Task: estimate the r2SCAN result for a dangling-bond center Ga2In≡As• with added F near the interface of Al₂O₃-capped In₀.₅Ga₀.₅As(110) (0.6 Å into the In₀.₅Ga₀.₅As from interface 1, its upper (110) face against Al₂O₃) (remark: one site in one model; the defect moves or rebonds away from this site; the site was built around H, so may be tight; a lower structure may be missing; the passivant doesn't stay bonded at the defect; its depth differs with its charge; not checked against measurements).
Answer: energy required to remove the F atom to a free neutral atom at fixed defect charge -1 4.71 eV, energy cost of removing the bound F as a free atom with the Fermi energy at the valence band edge Ev of In₀.₅Ga₀.₅As 5.02 eV, energy released on binding a free F atom with the Fermi level in the middle of the In₀.₅Ga₀.₅As band gap 5.11 eV and F binding energy Eb (free-atom reference, positive if bound, EF at the In₀.₅Ga₀.₅As CBM) 5.21 eV

Q: What does HSE06 give for O-deficient site (V_O) with added F close to the a-HfO₂/a-Al₂O₃ interface (1.9 Å from interface 1 on the amorphous HfO₂ side) (remark: one site in one model; a nearby site is lower; a lower state of another sort isn't counted; not checked against measurements)?
A: The energy required to remove the F atom to a free neutral atom at fixed defect charge +1 is 7.02 eV.

Q: What does r²SCAN+rVV10 give for an O vacancy plus F close to the interface between amorphous Al₂O₃ and a MoS₂ monolayer (1.5 Å from interface 1 on the amorphous Al₂O₃ side) (remark: one site in one model; includes a wider rearrangement of the stack; a lower structure may be missing; not checked against measurements)?
A: The binding energy relative to a free F atom, positive if bound, Fermi level at the valence-band top of 1L MoS₂ is 4.51 eV, the ΔEb (positive if bound) vs. a free F atom, EF = (E_VBM + E_CBM)/2 of monolayer MoS₂ is 5.37 eV and the F binding energy vs. the free atom, positive when bound, EF at the 1L-MoS₂ CBM is 6.24 eV.

Q: What does HSE06 give for an As dangling bond (backed by two Ga and one Al) with added F near the interface of Al2O3 on As-terminated GaAs(001) (1.0 Å into the GaAs from interface 2, the lower As-terminated (001) face of GaAs against Al2O3) (remark: one site in one model; the site was built around H, so may be tight; a lower structure may be missing; the passivant also bonds to other atoms; not checked against measurements)?
A: The energy cost of removing the bound F as a free atom with the Fermi energy at the valence band edge Ev of GaAs is 2.83 eV.

Task: estimate the HISS result for a regular Ge-Ge bond with added F near the interface of nitrided GeO₂ on Ge(001) (located in Ge, interface 2 at a distance of 1.1 Å) (remark: one site in one model; its rebonding leaves an atom further out short of a bond; not checked against measurements).
Answer: energy required to remove the F atom to a free neutral atom at fixed defect charge +1 4.83 eV

Q: What does r2SCAN give for Al on In's site with added F near the interface of amorphous HfO2 on amorphous In2O3 (6.7 Å into the amorphous In2O3 from interface 1) (remark: one site in one model; includes a wider rearrangement of the stack; not checked against measurements)?
A: The energy required to remove the F atom to a free neutral atom at fixed defect charge 0 is 2.79 eV, the energy released on binding a free F atom, with the Fermi level at the valence-band maximum of amorphous In₂O₃ is 3.91 eV, the binding energy Eb referenced to an isolated F atom, positive for a bound state, for the Fermi level at the middle of the amorphous In₂O₃ band gap is 3.35 eV and the fluorine binding energy (positive when bound, relative to the free atom) for EF at the bottom of the conduction band of amorphous In₂O₃ is 3.29 eV.

Q: What does HISS give for an O-vacancy–F complex near the interface of SiO₂ on the basal polar faces of 4H-SiC (in a-SiO₂ 3.1 Å from interface 1, the Si-face 4H-SiC(0001)/a-SiO₂ interface) (remark: one site in one model; not checked against measurements)?
A: The energy required to remove the F atom to a free neutral atom at fixed defect charge +1 is 7.00 eV, the energy required to remove the F atom to a free neutral atom at fixed defect charge 0 is 4.54 eV, the F binding energy Eb (vs. free atom, positive = bound, EF at the 4H-SiC VBM) is 5.53 eV, the E_bind(F) (isolated-atom reference, exothermic positive, EF at midgap of 4H-SiC) is 5.69 eV and the Eb vs. free F atom (EF = Ec of 4H-SiC, > 0 if bound) is 4.68 eV.

Q: What does r2SCAN give for a Si dangling bond (backed by three N) with added F near the interface of Si3N4 on the polar faces of Al0.25Ga0.75N (5.1 Å into the amorphous Si3N4 from interface 2, the N face, (000-1), of Al0.25Ga0.75N against Si3N4) (remark: one site in one model; the site was built around H, so may be tight; a lower structure may be missing; not checked against measurements)?
A: The energy required to remove the F atom to a free neutral atom at fixed defect charge 0 is 6.69 eV, the energy cost of removing the bound F as a free atom with the Fermi energy at the valence band edge Ev of Al₀.₂₅Ga₀.₇₅N is 5.47 eV, the energy released on binding a free F atom with the Fermi level in the middle of the Al₀.₂₅Ga₀.₇₅N band gap is 6.69 eV and the F binding energy Eb (free-atom reference, positive if bound, EF at the Al₀.₂₅Ga₀.₇₅N CBM) is 6.44 eV.